Computed values

1. amorphous Ga-Zn oxide (Ga:Zn = 1:5), Zn atom (bonded to 4 O; 2.44 Å from the defect) at interstitial H (charge +1; as a hydroxyl; nearest metals Zn at 2.3 Å, Zn at 2.4 Å, Zn at 2.4 Å, Ga at 2.6 Å and Zn at 3.1 Å): HSE06 on r²SCAN geometries (remark: such values missed their lab check; a learned potential made the glass; includes a lasting rearrangement of the glass) quadrupole coupling C_Q of ⁶⁷Zn -28.1 MHz
2. amorphous phase of In-Ga-Zn-O with 1:3:6 cation stoichiometry, Zn atom (bonded to 4 O; 3.76 Å from the defect) at two interstitial H from a split H2 (charge 0; as one H on metal and a hydroxyl; the metals nearest to either H are Zn at 1.7 Å, Zn at 1.8 Å, Ga at 2.3 Å, Zn at 2.5 Å and In at 2.7 Å): r²SCAN (remark: such values missed their lab check; a learned potential made the glass) quadrupole coupling C_Q of ⁶⁷Zn -18.1 MHz, field-gradient asymmetry η 0.75
3. amorphous ternary oxide containing gallium and zinc in a mole ratio of 1 to 2, Zn atom (bonded to 4 O; 3.40 Å from the defect) at interstitial H (charge -1; as a hydroxyl; nearest metals Zn at 2.4 Å, Zn at 2.4 Å, Zn at 2.4 Å, Zn at 2.7 Å and Ga at 2.9 Å): LAK on r²SCAN geometries (remark: such values missed their lab check; a learned potential made the glass; it may ionize in a larger cell; metals trap two of the electrons, and in HSE06 such forms are almost never as stable as charge +1; includes a lasting rearrangement of the glass) quadrupole coupling C_Q of ⁶⁷Zn 14.5 MHz
4. amorphous ternary oxide containing indium and zinc in a mole ratio of 1 to 2, Zn atom (bonded to 5 O; to 4 O without the defect; 3.41 Å from the defect) at an O vacancy holding one H (charge +1; as H on metal; the missing O was bonded to 2 In and 2 Zn; nearest metals Zn at 1.9 Å, In at 2.1 Å, In at 2.2 Å, Zn at 2.7 Å and Zn at 3.4 Å): HSE06 on r²SCAN geometries (remark: such values missed their lab check; a learned potential made the glass; includes a lasting rearrangement of the glass) quadrupole coupling C_Q of ⁶⁷Zn 31.7 MHz
5. amorphous ternary oxide containing indium and zinc in a mole ratio of 1 to 3, Zn atom (bonded to 4 O; 3.72 Å from the defect) at an O vacancy holding one H (charge -1; as H on metal; the missing O was bonded to 2 In and 1 Zn; nearest metals Zn at 1.9 Å, In at 2.1 Å, In at 2.2 Å, Zn at 2.6 Å and Zn at 2.9 Å): r²SCAN (remark: such values missed their lab check; a learned potential made the glass; it may ionize in a larger cell; metals trap two of the electrons, and in HSE06 such forms are almost never as stable as charge +1) quadrupole coupling C_Q of ⁶⁷Zn 18.8 MHz, field-gradient asymmetry η 0.89